{"compound": "AlB4N3P2", "space_group": "R3m", "method": "PET-OMAD-S (machine-learned potential)", "second-order elastic constant C44 [GPa]": 138.9, "Hill-averaged Poisson ratio": 0.233, "Vickers hardness (empirical model) [GPa]": 20.96, "speed of sound (longitudinal, polycrystalline) [km s⁻¹]": 11.17, "v_t (polycrystal) [km s⁻¹]": 6.593, "Debye temperature from elastic constants [K]": 1043}
{"compound": "Zr2CdZn6", "space_group": "P6/mmm", "method": "PET-OMAD-S (machine-learned potential)", "second-order elastic constant C44 [GPa]": 46.22, "Hill-averaged Poisson ratio": 0.305, "speed of sound (longitudinal, polycrystalline) [km s⁻¹]": 4.278, "v_t (polycrystal) [km s⁻¹]": 2.265, "Debye temperature from elastic constants [K]": 296.4}
{"compound": "Mn2CdZnO4", "space_group": "I-42m", "method": "PET-OMat-S (machine-learned potential)", "remark": "not the ground state", "second-order elastic constant C44 [GPa]": 41.63, "Hill-averaged Poisson ratio": 0.379, "speed of sound (longitudinal, polycrystalline) [km s⁻¹]": 5.297, "v_t (polycrystal) [km s⁻¹]": 2.337, "Debye temperature from elastic constants [K]": 323.4}
{"compound": "BaMg2Pt", "space_group": "R3m", "method": "MACE-MPA-0 (machine-learned potential)", "second-order elastic constant C44 [GPa]": 15.81, "Hill-averaged Poisson ratio": 0.308, "speed of sound (longitudinal, polycrystalline) [km s⁻¹]": 3.270, "v_t (polycrystal) [km s⁻¹]": 1.722, "Debye temperature from elastic constants [K]": 187.2}
{"compound": "Ta4GaGeC2", "space_group": "P-6m2", "method": "PET-OMat-S (machine-learned potential)", "second-order elastic constant C44 [GPa]": 137.2, "Hill-averaged Poisson ratio": 0.273, "speed of sound (longitudinal, polycrystalline) [km s⁻¹]": 5.113, "v_t (polycrystal) [km s⁻¹]": 2.859, "Debye temperature from elastic constants [K]": 389.7}
{"compound": "Al6AsSb5", "space_group": "P3m1", "method": "PET-OMAD-S (machine-learned potential)", "second-order elastic constant C44 [GPa]": 26.83, "Hill-averaged Poisson ratio": 0.262, "Vickers hardness (empirical model) [GPa]": 4.530, "speed of sound (longitudinal, polycrystalline) [km s⁻¹]": 4.723, "v_t (polycrystal) [km s⁻¹]": 2.682, "Debye temperature from elastic constants [K]": 292.2}
{"compound": "Sr2PdSe", "space_group": "R-3m", "method": "MACE-MPA-0 (machine-learned potential)", "second-order elastic constant C44 [GPa]": 23.93, "Hill-averaged Poisson ratio": 0.260, "speed of sound (longitudinal, polycrystalline) [km s⁻¹]": 3.534, "v_t (polycrystal) [km s⁻¹]": 2.013, "Debye temperature from elastic constants [K]": 211.0}
{"compound": "Ca2Pd3Zn", "space_group": "R-3m", "method": "MACE-MPA-0 (machine-learned potential)", "second-order elastic constant C44 [GPa]": 22.25, "Hill-averaged Poisson ratio": 0.309, "speed of sound (longitudinal, polycrystalline) [km s⁻¹]": 4.191, "v_t (polycrystal) [km s⁻¹]": 2.202, "Debye temperature from elastic constants [K]": 273.4}